Within HSE, CuAlTiSe4 in I-4 is found to have a heat of formation of -0.89 eV per atom.
Within AM05, Cd4SSe2Te in I-42m is found to have a heat of formation of -0.49 eV per atom.
TiMnAu4Zn2 in P4/mmm was studied in mBEEF (remark: doubtful: it includes the strain energy of another functional's geometry), where its heat of formation equals -0.39 eV per atom.
PdAu4Ag in F-43m was studied in SevenNet-l3i5 (machine-learned potential), where its heat of formation equals 0.08 eV per atom.